Compound & System & Method & Intrinsic atomic orbital partial charge on scandium [e] & Mean intrinsic atomic orbital charge per glycinate ligand [e] & ⟨q$_{IAO}$⟩ of the H₂O ligands [e] & Maximum hydrogen IAO charge [e] \\
\hline
Sc(C$_2$H$_4$NO$_2$)$_2$(H$_2$O)$_3$⁺ (aq) & capped octahedral, singlet, ligand bound by 2 amine N and 2 carboxyl O; ligand, in any protonation state: glycinate & ωB97M-V/SMD//B3LYP-D4 with no outer waters & 1.43 & -0.48 & 0.18 & 0.440 \\